We ran PBEsol on HSE06 geometries on O_As in GaAs (gallium monoarsenide) (charge 0, spin 1/2, about C3v symmetry, nucleus: As with 4 Ga at 2.45 to 2.51 Å, 4.57 Å from the atom with the most spin, mean of 6 alike) (remark: this charge is never the stable one) and found that its eQV_zz/h at the ⁷⁵As nucleus is 30.3 MHz and its local spin population from Voronoi analysis is 0.009 electrons.